compound	space group	system	theory	remark	result
monoclinic In2GaYN4	No. 6	-1% strain applied along the [001] axis	TASK	-	harmonic average of the effective mass of holes over crystal directions 1.819 m0
Sr2HfPbO6	Fm-3m	-	PBEsol	doubtful	harmonic average of the effective mass of holes over crystal directions 1.212 m0
Ge3Si3N8	R-3m	+1.5% biaxial strain in the (0001) plane, other dimensions held	PBE	-	harmonic average of the effective mass of holes over crystal directions 0.660 m0; average in-plane normal stress (+ tensile, − compressive) 9.661 GPa
Ga3Al2Sb5	R3m	at 6 GPa	PBE	-	harmonic average of the effective mass of holes over crystal directions 0.108 m0
trigonal potassium germanium fluoride	-	+0.75% strain applied along the [0001] axis	PBEsol	doubtful	harmonic average of the effective mass of holes over crystal directions 6.496 m0
monoclinic InGa3Al2N6	No. 8	+2% strain applied along the [010] axis	PBE	-	harmonic average of the effective mass of holes over crystal directions 0.465 m0; total energy per atom referenced to zero strain 3.744 meV/atom; tension-positive uniaxial stress 4.946 GPa
orthorhombic MgCd2S3	No. 44	same cell size and shape as MgCd2Se3	PBEsol	-	harmonic average of the effective mass of holes over crystal directions 0.422 m0
rhombohedral ordered Sc0.5In0.5N	No. 166	-1.5% strain applied along the [0001] axis	PBE	doubtful	harmonic average of the effective mass of holes over crystal directions 0.631 m0
ordered In0.5Ga0.5S	-	ultrathin sheet, in-plane εxx = εyy = -1%	PBEsol	doubtful	harmonic average of the effective mass of holes over crystal directions 2.628 m0
Sc4In3N7	C2/m	+1% uniaxial strain along [010]	optB88-vdW	-	harmonic average of the effective mass of holes over crystal directions 0.462 m0
BeCd3Hg3S7	R3m	-	PBE	-	harmonic average of the effective mass of holes over crystal directions 0.231 m0
rhombohedral ZnMn3O7	No. 148	+2% biaxial strain parallel to (0001), zero out-of-plane strain	PBEsol	doubtful	harmonic average of the effective mass of holes over crystal directions 4.804 m0
rhombohedral AlBN2	No. 160	-	PBE	doubtful	harmonic average of the effective mass of holes over crystal directions 0.701 m0
hexagonal ordered GaSe0.5S0.5	No. 187	+2% axial strain along [1-100] at fixed cross-section	optB88-vdW	-	harmonic average of the effective mass of holes over crystal directions 0.255 m0
tetragonal HfWO5	No. 107	-	PBEsol	doubtful	harmonic average of the effective mass of holes over crystal directions 1.552 m0
rhombohedral PbLa2TiO6	No. 148	-	LDA	-	harmonic average of the effective mass of holes over crystal directions 0.841 m0